Computed values

When β-Ga2O3 (C2/m) is calculated with G₀W₀@r²SCAN, before the exciton, the calculated G0W0 band gap without excitonic effects is 4.85 eV.

When Zn8SbO5(BO3)2(OH)3 (C2, No. 5) is calculated with G₀W₀@r²SCAN, before the exciton, the calculated G0W0 band gap without excitonic effects is 2.43 eV.

We ran G₀W₀@r²SCAN, before the exciton on monticellite (CaMgSiO4) (Pnma, No. 62) and found that its calculated G0W0 band gap without excitonic effects is 8.05 eV.

We ran G₀W₀@r²SCAN, before the exciton on ZnGa2SiAs4 (I-42m, No. 121) and found that its calculated G0W0 band gap without excitonic effects is 1.80 eV.

We ran G₀W₀@r²SCAN, before the exciton on γ-Mg2GeO4 and found that its calculated G0W0 band gap without excitonic effects is 6.56 eV.

When CsAlO2 (Fd-3m) is calculated with G₀W₀@r²SCAN, before the exciton, the calculated G0W0 band gap without excitonic effects is 7.41 eV.

When K2Mo2O7 (P-1) is calculated with G₀W₀@r²SCAN, before the exciton, the calculated G0W0 band gap without excitonic effects is 5.90 eV.

When anti-Ruddlesden–Popper Ca4Bi2O is calculated with G₀W₀@r²SCAN, before the exciton, the calculated G0W0 band gap without excitonic effects is 1.98 eV.

We ran G₀W₀@r²SCAN, before the exciton on Zn3BeSe4 (I-42m) and found that its calculated G0W0 band gap without excitonic effects is 3.39 eV.

When Ba3Mo2O9 (R-3c, No. 167) is calculated with G₀W₀@r²SCAN, before the exciton, the calculated G0W0 band gap without excitonic effects is 4.78 eV.

We ran G₀W₀@r²SCAN, before the exciton on Zn3(BO3)(PO4) (Pna21, No. 33) and found that its calculated G0W0 band gap without excitonic effects is 6.18 eV.

When LiAlO2 (I41/amd) is calculated with G₀W₀@r²SCAN, before the exciton, the calculated G0W0 band gap without excitonic effects is 9.74 eV.

We ran G₀W₀@r²SCAN, before the exciton on Ba6ZrO8 (Fm-3m, No. 225) and found that its calculated G0W0 band gap without excitonic effects is 4.42 eV.

When Y2O2(O2) (C2/m, No. 12) is calculated with G₀W₀@r²SCAN, before the exciton, the calculated G0W0 band gap without excitonic effects is 6.59 eV.

We ran G₀W₀@r²SCAN, before the exciton on SrIn2O4 (Pnma, No. 62) and found that its calculated G0W0 band gap without excitonic effects is 3.86 eV.

When Cs2Li3GaO4 (Ibam, No. 72) is calculated with G₀W₀@r²SCAN, before the exciton, the calculated G0W0 band gap without excitonic effects is 6.60 eV.

We ran G₀W₀@r²SCAN, before the exciton on orthorhombic CaTiO3 (Pnma) and found that its calculated G0W0 band gap without excitonic effects is 4.24 eV.

We ran G₀W₀@r²SCAN, before the exciton on Ir3Si5 (P21/c, No. 14) and found that its calculated G0W0 band gap without excitonic effects is 1.33 eV.

When Ga2MoO6 (P42/mnm, No. 136) is calculated with G₀W₀@r²SCAN, before the exciton, the calculated G0W0 band gap without excitonic effects is 2.03 eV.

We ran G₀W₀@r²SCAN, before the exciton on Ca3GeO (Pnma, No. 62) and found that its calculated G0W0 band gap without excitonic effects is 0.94 eV.

We ran G₀W₀@r²SCAN, before the exciton on LiScO2 (I41/amd) and found that its calculated G0W0 band gap without excitonic effects is 6.78 eV.

When Zr3GeO8 (I-42m, No. 121) is calculated with G₀W₀@r²SCAN, before the exciton, the calculated G0W0 band gap without excitonic effects is 6.16 eV.

When Cd4SeS3 (P-43m, No. 215) is calculated with G₀W₀@r²SCAN, before the exciton, the calculated G0W0 band gap without excitonic effects is 2.13 eV.

We ran G₀W₀@r²SCAN, before the exciton on half-Heusler YPdBi (F-43m, No. 216) and found that its calculated G0W0 band gap without excitonic effects is 0.18 eV.